Formula & Case & Method & Remark & 0 K thermochemical threshold energy [eV] \\
\hline
gas-phase dissociative ionization e⁻ + Sn(tBu)(NMe2)3 → Sn(tBu)(NMe2)2⁺ + NMe2 + 2 e⁻ & - & ωB97M-V//ωB97X-D3(BJ) & not checked against measurements & 8.44 \\
the gas-phase dissociative ionization e⁻ + AsO(OH)2 → AsO(OH) + OH⁺ + 2 e⁻ & - & ωB97M-V//ωB97X-D3(BJ) & not checked against measurements & 14.47 \\
gas-phase ion-pair formation e⁻ + Cu(hfac) → Cu⁺ + hfac⁻ + e⁻ & hfac: hexafluoroacetylacetonato & PBE0-D3(BJ)//ωB97X-D3(BJ) & not checked against measurements & 7.61 \\
gas-phase ion-pair formation e⁻ + Nb(NEt2)3 → Nb(NEt2)2⁻ + NEt2⁺ (rearranged) + e⁻ & - & B2GP-PLYP-D3(BJ)//ωB97X-D3(BJ) & not checked against measurements; spin-contaminated & 8.41 \\
gas-phase dissociative ionization e⁻ + ReO3(OMe) → ReO3 + OCH3⁺ (rearranged) + 2 e⁻ & - & ωB97M-V//ωB97X-D3(BJ) & not checked against measurements & 11.24 \\
gas-phase reaction of a free electron with CHF=CF to produce the negative ion C₂HF⁻ and one F atom & parent molecule: 1,2-difluorovinyl radical & CCSD(T)//ωB97X-D3(BJ) & not checked against measurements & 2.53 \\
the gas-phase dissociative ionization e⁻ + CClI → CI + Cl⁺ + 2 e⁻ & - & r2SCAN-D4//ωB97X-D3(BJ) & - & 16.47 \\
loss of H⁻ from CuHF on gas-phase electron attachment to leave neutral CuF & - & PBE0-D3(BJ)//ωB97X-D3(BJ) & not checked against measurements & 1.35 \\
the gas-phase dissociative ionization e⁻ + HfCl4(PH3) → HfCl3(PH3)⁺ + Cl + 2 e⁻ & - & B2GP-PLYP-D3(BJ)//ωB97X-D3(BJ) & not checked against measurements & 11.18 \\
the gas-phase dissociative electron attachment e⁻ + As(SH)2 → As(SH) + SH⁻ & - & r2SCAN-D4//ωB97X-D3(BJ) & not checked against measurements & 0.35 \\
gas-phase dissociative electron attachment e⁻ + GaMe(tBu) → Ga(tBu) + CH3⁻ & - & PBE0-D3(BJ)//ωB97X-D3(BJ) & not checked against measurements & 1.58 \\
gas-phase dissociative electron attachment e⁻ + Rh(dmae) → Rh + dmae⁻ & dmae: 2-dimethylaminoethoxo & ωB97M-V//ωB97X-D3(BJ) & not checked against measurements; a ground state's spin is unsure; spin-contaminated; an atom's spin-orbit lowering may be too small & 1.67 \\
gas-phase electron-impact dissociative ionization AlBr + e⁻ → Br⁺ + Al + 2e⁻ & - & ωB97M-V//ωB97X-D3(BJ) & not checked against measurements & 16.24 \\
dissociative electron ionisation of an isolated SiF₃(OSiH₃) molecule giving neutral SiF₂(OSiH₃), F⁺ and 2 outgoing electrons & - & r2SCAN-D4//ωB97X-D3(BJ) & not checked against measurements & 24.40 \\
the gas-phase ion-pair formation e⁻ + GeMe3(NSi2H6) → GeMe2(NSi2H6)⁺ + CH3⁻ + e⁻ & - & PBE0-D3(BJ)//ωB97X-D3(BJ) & not checked against measurements & 9.49 \\
gas-phase dissociative ionization e⁻ + SnCl2(PMe3) → SnCl2⁺ + PMe3 + 2 e⁻ & - & PBE0-D3(BJ)//ωB97X-D3(BJ) & not checked against measurements & 11.06 \\
dissociative electron ionisation of an isolated SnCl₂Br molecule giving neutral SnCl₂, Br⁺ and 2 outgoing electrons & - & r2SCAN-D4//ωB97X-D3(BJ) & not checked against measurements & 13.36 \\
gas-phase reaction e + Al(NH₃) → Al⁺ + NH₃ + 2e & - & r2SCAN-D4//ωB97X-D3(BJ) & not checked against measurements; a structure keeps a stray imaginary mode & 6.72 \\
gas-phase dissociative ionization e⁻ + MoO2(OEt) → MoO2 + OEt⁺ (rearranged) + 2 e⁻ & - & r2SCAN-D4//ωB97X-D3(BJ) & not checked against measurements & 10.81 \\
fragmentation of an isolated Hf(NH₂)₄ molecule into Hf(NH₂)₃⁻ and NH₂ upon electron attachment & - & ωB97M-V//ωB97X-D3(BJ) & not checked against measurements & 4.42 \\
gas-phase dissociative ionization e⁻ + Si2H5(NiPr2) → SiH3SiH2NCH(CH3)2⁺ (rearranged) + iPr + 2 e⁻ & parent molecule: (diisopropylamino)disilane & r2SCAN-D4//ωB97X-D3(BJ) & not checked against measurements & 7.72 \\
the gas-phase dissociative ionization e⁻ + CCl3I → CCl2I⁺ + Cl + 2 e⁻ & - & PBE0-D3(BJ)//ωB97X-D3(BJ) & - & 10.59 \\
the gas-phase dissociative ionization e⁻ + SiMe3(NCO) → SiMe3⁺ + NCO + 2 e⁻ & - & ωB97M-V//ωB97X-D3(BJ) & not checked against measurements & 11.47 \\
dissociative electron ionisation of an isolated RhOI₂ molecule giving neutral RhOI, I⁺ and 2 outgoing electrons & - & ωB97M-V//ωB97X-D3(BJ) & not checked against measurements; includes a large, rough spin-orbit shift & 11.96 \\
gas-phase ion-pair formation e⁻ + GaF3(PMe3) → GaF3⁻ + PMe3⁺ + e⁻ & - & B2GP-PLYP-D3(BJ)//ωB97X-D3(BJ) & not checked against measurements & 7.63 \\
formation of the MoCl(OH)⁺/Cl⁻ ion pair in electron collisions with free MoCl₂(OH) molecules & - & ωB97M-V//ωB97X-D3(BJ) & not checked against measurements & 8.47 \\
electron attachment to an isolated Al(SiH₃)₂ molecule with dissociation into neutral Al(SiH₃) and the SiH₃⁻ anion & - & ωB97M-V//ωB97X-D3(BJ) & not checked against measurements & 0.10 \\
gas-phase ion-pair formation e⁻ + Hhfac → CF3C(OH)CC(O)CF3⁺ (rearranged) + H⁻ + e⁻ & parent molecule: hexafluoroacetylacetone (enol) & ωB97M-V//ωB97X-D3(BJ) & not checked against measurements & 13.74 \\
the gas-phase dissociative ionization e⁻ + Mo(NH2) → Mo + NH2⁺ + 2 e⁻ & - & ωB97M-V//ωB97X-D3(BJ) & not checked against measurements; a structure keeps a stray imaginary mode & 13.86 \\
the gas-phase dissociative electron attachment e⁻ + NMe2Pr → (CH3)2NCHCH2CH3⁻ + H & parent molecule: N,N-dimethylpropylamine & CCSD(T)//ωB97X-D3(BJ) & not checked against measurements & 4.06 \\
reaction PtBr(CO)(g) + e⁻ → Pt(CO)⁺(g) + Br(g) + 2e⁻ & - & CCSD(T)//ωB97X-D3(BJ) & not checked against measurements & 11.78 \\
electron-attachment-induced fragmentation of vapor-phase GaClBr₂ into GaClBr⁻ and neutral Br & - & B2GP-PLYP-D3(BJ)//ωB97X-D3(BJ) & not checked against measurements & 0.46 \\